{"formula": "NH4PH2Se2", "sg": "Cmme, no. 67", "xc": "r2SCAN with spin–orbit coupling", "hole-band spin splitting [meV]": 0.00, "valence-band spin-splitting strength αv [eV Å]": 0.00, "spin-orbit-induced spin splitting in the conduction band [meV]": 0.00, "SOC-induced spin-splitting parameter α (conduction band) [eV Å]": 0.00}
{"formula": "CsRb2KCl4", "sg": "P2/m, no. 10", "xc": "r2SCAN with spin–orbit coupling", "hole-band spin splitting [meV]": 0.00, "valence-band spin-splitting strength αv [eV Å]": 0.00, "spin-orbit-induced spin splitting in the conduction band [meV]": 0.00, "SOC-induced spin-splitting parameter α (conduction band) [eV Å]": 0.00}
{"formula": "Cs4AgAuAs2", "sg": "C2/m, no. 12", "xc": "r2SCAN with spin–orbit coupling", "hole-band spin splitting [meV]": 0.00, "valence-band spin-splitting strength αv [eV Å]": 0.00, "spin-orbit-induced spin splitting in the conduction band [meV]": 0.00, "SOC-induced spin-splitting parameter α (conduction band) [eV Å]": 0.00}
{"formula": "C8H22N2O7", "sg": "P21, no. 4", "xc": "r2SCAN with spin–orbit coupling", "hole-band spin splitting [meV]": 1, "spin-orbit-induced spin splitting in the conduction band [meV]": 0.00}
{"formula": "C13H10N4S", "sg": "C2/c, no. 15", "xc": "r2SCAN with spin–orbit coupling", "hole-band spin splitting [meV]": 0.00, "valence-band spin-splitting strength αv [eV Å]": 0.00, "spin-orbit-induced spin splitting in the conduction band [meV]": 0.00, "SOC-induced spin-splitting parameter α (conduction band) [eV Å]": 0.00}
{"formula": "GaOF", "sg": "Fddd, no. 70", "xc": "r2SCAN with spin–orbit coupling", "hole-band spin splitting [meV]": 0.00, "valence-band spin-splitting strength αv [eV Å]": 0.00, "spin-orbit-induced spin splitting in the conduction band [meV]": 0.00, "SOC-induced spin-splitting parameter α (conduction band) [eV Å]": 0.00}
{"formula": "FrK4F5", "sg": "C2/m, no. 12", "xc": "r2SCAN with spin–orbit coupling", "hole-band spin splitting [meV]": 0.00, "valence-band spin-splitting strength αv [eV Å]": 0.00, "spin-orbit-induced spin splitting in the conduction band [meV]": 0.00, "SOC-induced spin-splitting parameter α (conduction band) [eV Å]": 0.00}
{"formula": "CsNaHfS3", "sg": "Cmcm, no. 63", "xc": "r2SCAN with spin–orbit coupling", "hole-band spin splitting [meV]": 0.00, "valence-band spin-splitting strength αv [eV Å]": 0.00, "spin-orbit-induced spin splitting in the conduction band [meV]": 0.00, "SOC-induced spin-splitting parameter α (conduction band) [eV Å]": 0.00}
{"formula": "Tl4Sb2S5", "sg": "Cm", "xc": "r2SCAN with spin–orbit coupling", "hole-band spin splitting [meV]": 2, "spin-orbit-induced spin splitting in the conduction band [meV]": 29, "SOC-induced spin-splitting parameter α (conduction band) [eV Å]": 0.49}
{"formula": "orthorhombic perovskite KCaF3", "xc": "r2SCAN with spin–orbit coupling", "hole-band spin splitting [meV]": 0.00, "valence-band spin-splitting strength αv [eV Å]": 0.00, "spin-orbit-induced spin splitting in the conduction band [meV]": 0.00, "SOC-induced spin-splitting parameter α (conduction band) [eV Å]": 0.00}
{"formula": "Cu2HgSiTeS3", "sg": "Cm, no. 8", "xc": "r2SCAN with spin–orbit coupling", "hole-band spin splitting [meV]": 4, "spin-orbit-induced spin splitting in the conduction band [meV]": 15, "SOC-induced spin-splitting parameter α (conduction band) [eV Å]": 0.69}
{"formula": "CaPdF6", "sg": "R-3, no. 148", "xc": "r2SCAN with spin–orbit coupling", "hole-band spin splitting [meV]": 0.00, "valence-band spin-splitting strength αv [eV Å]": 0.00, "spin-orbit-induced spin splitting in the conduction band [meV]": 0.00, "SOC-induced spin-splitting parameter α (conduction band) [eV Å]": 0.00}
{"formula": "Na2SbF5", "sg": "P212121, no. 19", "xc": "r2SCAN with spin–orbit coupling", "hole-band spin splitting [meV]": 4, "spin-orbit-induced spin splitting in the conduction band [meV]": 0.00}
{"formula": "Cs2NaInBr4", "sg": "P2/m, no. 10", "xc": "r2SCAN with spin–orbit coupling", "hole-band spin splitting [meV]": 0.00, "valence-band spin-splitting strength αv [eV Å]": 0.00, "spin-orbit-induced spin splitting in the conduction band [meV]": 0.00, "SOC-induced spin-splitting parameter α (conduction band) [eV Å]": 0.00}
{"formula": "PbTiO3", "sg": "P2/c", "xc": "r2SCAN with spin–orbit coupling", "hole-band spin splitting [meV]": 0.00, "valence-band spin-splitting strength αv [eV Å]": 0.00, "spin-orbit-induced spin splitting in the conduction band [meV]": 0.00, "SOC-induced spin-splitting parameter α (conduction band) [eV Å]": 0.00}
{"formula": "K2SrZn2O4", "sg": "C2/m, no. 12", "xc": "r2SCAN with spin–orbit coupling", "hole-band spin splitting [meV]": 0.00, "valence-band spin-splitting strength αv [eV Å]": 0.00, "spin-orbit-induced spin splitting in the conduction band [meV]": 0.00, "SOC-induced spin-splitting parameter α (conduction band) [eV Å]": 0.00}
{"formula": "CsKGeTeS2", "sg": "C2/m, no. 12", "xc": "r2SCAN with spin–orbit coupling", "hole-band spin splitting [meV]": 0.00, "valence-band spin-splitting strength αv [eV Å]": 0.00, "spin-orbit-induced spin splitting in the conduction band [meV]": 0.00, "SOC-induced spin-splitting parameter α (conduction band) [eV Å]": 0.00}
{"formula": "AuIrS2", "sg": "R-3m, no. 166", "xc": "r2SCAN with spin–orbit coupling", "hole-band spin splitting [meV]": 0.00, "valence-band spin-splitting strength αv [eV Å]": 0.00, "spin-orbit-induced spin splitting in the conduction band [meV]": 0.00, "SOC-induced spin-splitting parameter α (conduction band) [eV Å]": 0.00}
{"formula": "Th(SO4)(OH)2", "sg": "Pnma", "xc": "r2SCAN with spin–orbit coupling", "hole-band spin splitting [meV]": 0.00, "valence-band spin-splitting strength αv [eV Å]": 0.00, "spin-orbit-induced spin splitting in the conduction band [meV]": 0.00, "SOC-induced spin-splitting parameter α (conduction band) [eV Å]": 0.00}
{"formula": "Cd2BeO3", "sg": "Cmc21", "xc": "r2SCAN with spin–orbit coupling", "hole-band spin splitting [meV]": 0.00, "spin-orbit-induced spin splitting in the conduction band [meV]": 0.00}
{"formula": "PdPt3S8", "sg": "R-3m", "xc": "r2SCAN with spin–orbit coupling", "hole-band spin splitting [meV]": 0.00, "valence-band spin-splitting strength αv [eV Å]": 0.00, "spin-orbit-induced spin splitting in the conduction band [meV]": 0.00, "SOC-induced spin-splitting parameter α (conduction band) [eV Å]": 0.00}
{"formula": "C6H16Cl2N12O", "sg": "Cmc21, no. 36", "xc": "r2SCAN with spin–orbit coupling", "hole-band spin splitting [meV]": 1, "spin-orbit-induced spin splitting in the conduction band [meV]": 0.00}
{"formula": "Cs2SnI6", "sg": "Fm-3m", "xc": "r2SCAN with spin–orbit coupling", "hole-band spin splitting [meV]": 0.00, "valence-band spin-splitting strength αv [eV Å]": 0.00, "spin-orbit-induced spin splitting in the conduction band [meV]": 0.00, "SOC-induced spin-splitting parameter α (conduction band) [eV Å]": 0.00}
{"formula": "CaLa2HfO6", "sg": "R3, no. 146", "xc": "r2SCAN with spin–orbit coupling", "hole-band spin splitting [meV]": 9, "spin-orbit-induced spin splitting in the conduction band [meV]": 0.00, "SOC-induced spin-splitting parameter α (conduction band) [eV Å]": 0.05}
{"formula": "RbBaInP2", "sg": "C2/m, no. 12", "xc": "r2SCAN with spin–orbit coupling", "hole-band spin splitting [meV]": 0.00, "valence-band spin-splitting strength αv [eV Å]": 0.00, "spin-orbit-induced spin splitting in the conduction band [meV]": 0.00, "SOC-induced spin-splitting parameter α (conduction band) [eV Å]": 0.00}
{"formula": "Cs2PaF7", "sg": "C2/c, no. 15", "xc": "r2SCAN with spin–orbit coupling", "hole-band spin splitting [meV]": 0.00, "valence-band spin-splitting strength αv [eV Å]": 0.00, "spin-orbit-induced spin splitting in the conduction band [meV]": 0.00, "SOC-induced spin-splitting parameter α (conduction band) [eV Å]": 0.00}
{"formula": "AgGaP2O7", "sg": "P21/c", "xc": "r2SCAN with spin–orbit coupling", "hole-band spin splitting [meV]": 0.00, "valence-band spin-splitting strength αv [eV Å]": 0.00, "spin-orbit-induced spin splitting in the conduction band [meV]": 0.00, "SOC-induced spin-splitting parameter α (conduction band) [eV Å]": 0.00}
{"formula": "RbRa2BiO5", "sg": "Immm", "xc": "r2SCAN with spin–orbit coupling", "hole-band spin splitting [meV]": 0.00, "valence-band spin-splitting strength αv [eV Å]": 0.00, "spin-orbit-induced spin splitting in the conduction band [meV]": 0.00, "SOC-induced spin-splitting parameter α (conduction band) [eV Å]": 0.00}
{"formula": "La2Nb3O8S2", "sg": "Pnnm, no. 58", "xc": "r2SCAN with spin–orbit coupling", "hole-band spin splitting [meV]": 0.00, "valence-band spin-splitting strength αv [eV Å]": 0.00, "spin-orbit-induced spin splitting in the conduction band [meV]": 0.00, "SOC-induced spin-splitting parameter α (conduction band) [eV Å]": 0.00}
{"formula": "Sr2GaNbO6", "sg": "I4/m, no. 87", "xc": "r2SCAN with spin–orbit coupling", "hole-band spin splitting [meV]": 0.00, "valence-band spin-splitting strength αv [eV Å]": 0.00, "ΔSO (conduction band) [eV]": 0.10, "spin-orbit-induced spin splitting in the conduction band [meV]": 0.00, "SOC-induced spin-splitting parameter α (conduction band) [eV Å]": 0.00}
{"formula": "Ag2ScGaSe4", "sg": "I-4, no. 82", "xc": "r2SCAN with spin–orbit coupling", "hole-band spin splitting [meV]": 41, "spin-orbit-induced spin splitting in the conduction band [meV]": 0.00}
{"formula": "C11H14N2O4S", "sg": "P21, no. 4", "xc": "r2SCAN with spin–orbit coupling", "hole-band spin splitting [meV]": 0.00, "spin-orbit-induced spin splitting in the conduction band [meV]": 0.00}